First-principles data

Calculations on Ga-site Si complexed with H in an interstitial position (Si_Ga–H_i) in cubic AsGa (charge +1, spin 1/2, about C3v symmetry, nucleus: As with 4 Ga at 2.43 to 2.46 Å, 3.66 Å from the atom with the most spin, mean of 3 alike) with PBEsol on HSE06 geometries (remark: this charge is never the stable one; the isotropic part lacks core polarization; in a test radical the isotropic part was over 25% off the all-electron value) yield a ⁷⁵As isotropic hyperfine coupling constant a_iso of 41.3 MHz and a ⁷⁵As anisotropic hyperfine constant b (A∥ = a + 2b) of 6.54 MHz.